formula  space group  theory  result  measured
hexagonal MgCo6Ga6  P6/mmm  DFT (PBEsol)  density 7.933 g/cm³; mean distance to the nearest neighbour 2.464 Å; lattice constant a 4.925 Å; lattice constant c 7.936 Å; mean distance from the Ga site to its first shell of neighbours 2.496 Å  -
wurtzite CdTe  P63mc  DFT (PBE)  density 5.493 g/cm³; mean distance to the nearest neighbour 2.866 Å; lattice constant a 4.676 Å; lattice constant c 7.665 Å; shortest distance from Cd to another atom 2.866 Å  density 5.9 g/cm³ (wurtzite, 300 K), a = 4.57, c = 7.47 Å (hexagonal)